DFT results

| Compound | Space group | System | Theory | Remark | Activation energy for diffusion including vacancy formation in the tantalum-rich limit [eV] | Activation energy for diffusion including vacancy formation in the silicon-rich limit [eV] |
|---|---|---|---|---|---|---|
| TaSi₂ | P6₂22 | Na diffusion via vacancies, Si sublattice, paired with V_Si, rich limits at the elemental references or the onset of spontaneous vacancy formation, other compounds not considered | optB86b-vdW on r2SCAN geometries | the same calculation in r2SCAN missed its lab check; diffusion in real samples may be far faster | 2.12 | 2.80 |